DFT results

Formula & Symmetry & Case & Theory & Remark & Result \\
\hline
cubic platinum dialuminide & #225 & CaF2-type, [111] compression, all other stresses relaxed to zero & DFT (r2SCAN) & - & stored elastic energy at 0.8% strain in compression 0.5 meV per atom; stored elastic energy at 2% strain in compression 2.9 meV per atom; stored elastic energy at 4% strain in compression 11.8 meV per atom; stored elastic energy at 6% strain in compression 27.9 meV per atom \\
tetragonal pentamolybdenum trisilicide & #140 & W5Si3-type phase, stretched in the [001] direction under uniaxial stress conditions & DFT (r2SCAN) & past the first instability in r2SCAN & deformation energy ΔE at 40% strain in tension 786.4 meV per atom; deformation energy ΔE at 42.5% strain in tension 843.2 meV per atom; deformation energy ΔE at 45% strain in tension 899.0 meV per atom \\
trigonal lanthanum oxide & #164 & A-type, tensile loading along [2-1-10], other stresses relaxed & DFT (r2SCAN) & past the first instability in r2SCAN & deformation energy ΔE at 22.5% strain in tension 181.7 meV per atom; deformation energy ΔE at 25% strain in tension 217.3 meV per atom; deformation energy ΔE at 27.5% strain in tension 252.6 meV per atom \\
cubic lithium fluoride & #225 & [111] tensile deformation with full transverse and shear relaxation & DFT (r2SCAN) & - & deformation energy ΔE at 15% strain in tension 79.0 meV per atom \\